First-principles data

DFT (r2SCAN) predicts that BaGa5Si3 (space group P21/m) has a volumetric mass density of 4.83 g cm⁻³, a ΔE vs. competing phases of 40 meV/atom, a cohesive energy Ec of 3.60 eV per atom and a D(EF) of 0.09 per eV per atom.

DFT (PBEsol) gives orthorhombic TcFe2Co (space group Cmcm) a volumetric mass density of 10.30 g cm⁻³, a ΔE vs. competing phases of -7 meV/atom and a D(EF) of 0.85 per eV per atom.